Task: estimate the DFT-r2SCAN result for cesium arsenide (Cs₃As) [P6₃/mmc, no. 194].
Answer: ρ 4.03 g/cc, energy relative to competing phases 6 meV atom⁻¹ and cohesive energy 1.64 eV/atom

Q: What does DFT-r2SCAN give for BiSc₂ [I4/mmm, no. 139]?
A: The ρ is 6.66 g/cc, the energy relative to competing phases is 29 meV atom⁻¹, the cohesive energy is 4.08 eV/atom and the electronic density of states at the Fermi level N(EF) is 0.70 per eV per atom.

Q: What does DFT-r2SCAN give for lithium fluoride (LiF) [P6₃/mmc, no. 194]?
A: The ρ is 2.70 g/cc and the cohesive energy is 4.35 eV/atom.
As measured, LiF (Fm-3m) has a cohesive energy of 204 kcal/mol (six-coordinate structure). As measured, LiF (cubic, Fm-3m) has a density of 2.635 g/cm³ (293 K).

Task: estimate the r²SCAN+U result for iron(III) fluoride (FeF₃) [Immm, no. 71].
Answer: ρ 2.78 g/cc and energy relative to competing phases 366 meV atom⁻¹
Experiment gives FeF3 (hexagonal) a density of 3.52 g/cm³.

Q: What does DFT-r2SCAN give for NaBTeO₅ [Cc, no. 9]?
A: The ρ is 4.94 g/cc and the cohesive energy is 4.66 eV/atom.

Task: estimate the r²SCAN+rVV10 result for InPdMg [P4/mbm, no. 127].
Answer: ρ 7.00 g/cc, energy relative to competing phases 25 meV atom⁻¹, cohesive energy 3.48 eV/atom and electronic density of states at the Fermi level N(EF) 0.35 per eV per atom

Task: estimate the r²SCAN+U result for NiKO₂ [P2₁2₁2₁, no. 19].
Answer: ρ 3.64 g/cc

Q: What does r²SCAN+rVV10 give for SnPbS₂ [P2₁/m, no. 11]?
A: The ρ is 6.39 g/cc, the energy relative to competing phases is 15 meV atom⁻¹ and the cohesive energy is 3.76 eV/atom.
Experiment gives SnPbS2 (teallite, GeS type, Pnma) a density of 6.501 g/cm³ (298 K, X-ray diffraction).

Q: What does r²SCAN+U give for CuFeO₅S [C2/c, no. 15]?
A: The ρ is 4.28 g/cc.

Q: What does r²SCAN+rVV10 give for Te₃S₉ [R3, no. 146]?
A: The ρ is 3.29 g/cc, the energy relative to competing phases is 69 meV atom⁻¹ and the cohesive energy is 2.86 eV/atom.

Task: estimate the r²SCAN+U result for CrNbF6 [I4/mmm].
Answer: ρ 3.13 g/cc and energy relative to competing phases 41 meV atom⁻¹

Q: What does DFT-PBE give for RbBSe₃ [Cc, no. 9]?
A: The ρ is 3.82 g/cc, the energy relative to competing phases is 7 meV atom⁻¹ and the cohesive energy is 3.53 eV/atom.

Q: What does DFT-r2SCAN give for MgGd₂SiO₆ [P2₁/c, no. 14]?
A: The ρ is 7.30 g/cc, the energy relative to competing phases is 53 meV atom⁻¹ and the cohesive energy is 6.54 eV/atom.

Q: What does r²SCAN+rVV10 give for MoUO₄ [P2/c, no. 13]?
A: The ρ is 8.51 g/cc, the energy relative to competing phases is 120 meV atom⁻¹ and the cohesive energy is 6.71 eV/atom.

Task: estimate the r²SCAN+rVV10 result for Se₄S₅ [C2, no. 5].
Answer: ρ 3.42 g/cc, energy relative to competing phases 41 meV atom⁻¹ and cohesive energy 2.87 eV/atom

Q: What does DFT-r2SCAN give for tricobalt phosphide (Co₃P) [Cmcm, no. 63]?
A: The ρ is 7.69 g/cc, the cohesive energy is 4.63 eV/atom and the electronic density of states at the Fermi level N(EF) is 0.441 per eV per atom.

Q: What does r²SCAN+U give for Co₃Cs₂O₆ [P1, no. 1]?
A: The ρ is 4.55 g/cc and the energy relative to competing phases is 129 meV atom⁻¹.

Q: What does DFT-r2SCAN give for Ruddlesden-Popper strontium orthotitanate?
A: The ρ is 5.01 g/cc, the energy relative to competing phases is -11 meV atom⁻¹ and the cohesive energy is 6.14 eV/atom.
In the lab, it shows a density of 4.7 g/cm³.

Task: estimate the DFT-PBE result for LaSbAs [P4/nmm, no. 129].
Answer: ρ 6.71 g/cc, energy relative to competing phases 147 meV atom⁻¹, cohesive energy 4.20 eV/atom and electronic density of states at the Fermi level N(EF) 0.89 per eV per atom

Task: estimate the DFT-r2SCAN result for SnAs₂ [Pa3̄, no. 205].
Answer: ρ 6.15 g/cc, energy relative to competing phases 30 meV atom⁻¹, cohesive energy 3.02 eV/atom and electronic density of states at the Fermi level N(EF) 0.31 per eV per atom

Task: estimate the r²SCAN+rVV10 result for Al₂PbGeO₆ [R3̄, no. 148].
Answer: ρ 6.04 g/cc, energy relative to competing phases 66 meV atom⁻¹ and cohesive energy 5.64 eV/atom

Task: estimate the r²SCAN+rVV10 result for Zr₂OCl [P3̄m1, no. 164].
Answer: ρ 5.81 g/cc, energy relative to competing phases 226 meV atom⁻¹, cohesive energy 6.08 eV/atom and electronic density of states at the Fermi level N(EF) 0.30 per eV per atom

Q: What does r²SCAN+U+rVV10 give for WICl₂ [Cmcm, no. 63]?
A: The ρ is 5.35 g/cc and the energy relative to competing phases is 78 meV atom⁻¹.

Task: estimate the r²SCAN+U result for FeLi₂CsF₆ [I4mm, no. 107].
Answer: ρ 3.56 g/cc and energy relative to competing phases 88 meV atom⁻¹